- F-covered amorphous SiO2 (4.1 F atoms/nm²), ligand transfer F* + Hhfac → hfac* + HF, which hands hfac to a top Si atom (originally bonded to 3 O and 1 F), 1.45 nm² slab cell: ωB97M-V//r²SCAN+rVV10 (remark: not checked against measurements; one patch of a glass that a learned potential made) E_ads before reaction (negative = bound) -0.68 eV, energy change of reaction, separated reactants to products after desorption 0.65 eV, ΔE_rxn (separated reactants → adsorbed products, before desorption) 0.36 eV, product desorption energy 0.28 eV
- (2×1) Si(100) with H on every dimer atom, one each, etch step H2O2(g) → H2O (near the surface, with no covalent bond to it) + O (on its neighbour Si and a further Si), with the surface's Si-Si parted (the first reaction of H2O2 near the Si-Si back bond of (*Si)2(*SiH)SiH), 1.18 nm² slab cell: HSE06-D3(BJ)//r²SCAN+rVV10 with a CCSD(T) cluster correction (remark: not checked against measurements) E_ads before reaction (negative = bound) -0.25 eV, ΔE from the separated reactants to the product -5.06 eV